Simulation summary

C$_{15}$H$_7$BBr$_4$F$_2$N$_2$ [C2/c] by r2SCAN+rVV10 -> energy spacing of the two uppermost valence bands 0.00 eV
WRuB4 [P-6m2] by r2SCAN meta-GGA -> optical absorption per unit volume of a small spherical particle in water between 400 and 700 nm 11 μm²/μm³, optical absorption per unit volume of a small spherical particle in water between 700 and 1350 nm 6.6 μm²/μm³
Ba3Cu2O5 [Immm] by r2SCAN meta-GGA -> single-crystal elastic constant C11 150 GPa, single-crystal elastic constant C12 61.7 GPa, single-crystal elastic constant C13 62.1 GPa, single-crystal elastic constant C22 161 GPa, single-crystal elastic constant C23 73.4 GPa, single-crystal elastic constant C33 176 GPa
alpha-K$_3$NiO$_2$ by r2SCAN meta-GGA -> net magnetization 0.094 T
Er3CuGeS7 [P63] by r2SCAN meta-GGA (remark: 4f levels left out) -> dE_g/dP 29.9 meV/GPa, calculated bandgap volume deformation potential α$_V$ -1.93 eV, calculated volume deformation potential of the minimum direct band gap -1.93 eV, modulus of hydrostatic compression 64.5 GPa
Ag$_2$Zn$_9$Al [P4/mmm] by r2SCAN meta-GGA -> interband imaginary permittivity ε″ at 0.5 eV 155, interband imaginary permittivity ε″ at 0.75 eV 116, interband imaginary permittivity ε″ at 1 eV 60, interband imaginary permittivity ε″ at 1.25 eV 32, interband imaginary permittivity ε″ at 1.5 eV 20, interband imaginary permittivity ε″ at 2 eV 10
Ta$_5$Ru$_6$Sb [Immm] by r2SCAN meta-GGA -> interband imaginary permittivity ε″ at 0.5 eV 29, interband imaginary permittivity ε″ at 0.75 eV 24, interband imaginary permittivity ε″ at 1 eV 29, interband imaginary permittivity ε″ at 1.25 eV 30, interband imaginary permittivity ε″ at 1.5 eV 29, interband imaginary permittivity ε″ at 2 eV 28
Cs$_2$AgCeCl$_6$ [Fm-3m] by r2SCAN+U -> shortest Ag–Cl distance 2.72 Å, shortest Ce–Cl distance 2.74 Å, shortest Cs–Cl distance 3.86 Å
La$_2$GaSb$_4$ [P-4m2] by r2SCAN+rVV10 -> La 5d orbital occupancy per atom 2.2, centroid of the occupied La 5d PDOS (E$_F$ = 0) -2.96 eV, La 4f orbital occupancy per atom 0.2, centroid of the occupied La 4f PDOS (E$_F$ = 0) -1.81 eV, Ga 4s orbital occupancy per atom 1.1, centroid of the occupied Ga 4s PDOS (E$_F$ = 0) -7.75 eV
Zr$_4$CoRh$_3$ [Pm] by r2SCAN meta-GGA -> logarithmic volume derivative of the magnetic moment 6.50, modulus of hydrostatic compression 151 GPa
Ca4PtSn3 [Pmm2] by r2SCAN meta-GGA -> lightness (L*) 73, a* coordinate in CIELAB color space -2, b* value 6, chroma C* 6
DyPS4 [I41/acd] by r2SCAN shifted to the HSE06 gap -> ordinary index n$_o$ at 589 nm (E ⊥ c) 2.45, index of refraction along c at a wavelength of 589 nm 2.51
Al2S2IBr [Cm] by r2SCAN+rVV10 shifted to the HSE06 gap -> n(0) 2.01, high-frequency relative permittivity 4.04, refractive index n (λ = 589 nm) 2.07, long-wavelength birefringence 0.139, birefringence Δn at 589 nm 0.152, Abbe's number 25
Y$_8$Sn$_5$P [I-4] by r2SCAN meta-GGA -> shortest Y–P distance 2.88 Å, shortest Y–Sn distance 3.04 Å
CsLuS$_2$ [P6$_3$/mmc] by r2SCAN+rVV10 -> electron effective mass m$_n$* (density of states) 1.1 m_e, effective density of states at the conduction band edge at room temperature 2.8e+19 per cm³, spacing of the two lowest CBs 0.43 eV, m$_h$* 1.1 m_e, hole density-of-states effective mass 3.5 m_e, valence-band effective DOS at room temperature 1.6e+20 per cm³
ganomalite (Ca$_5$Pb$_9$MnSi$_9$O$_{33}$) by HSE06 hybrid DFT -> calculated bandgap 3.51 eV